Computed values

compound & case & method & remark & min E_seg vs. substitutional solute in bulk Mo (E_seg < 0: segregation favored) [eV] \\
\hline
Cr solute atom at the [1-10]-axis Σ3 symmetric tilt CSL boundary on the (111) plane of bcc Mo & one solute atom per 0.69 nm² & DFT (PBEsol) & the same calculation in r2SCAN missed its lab check & -0.66 \\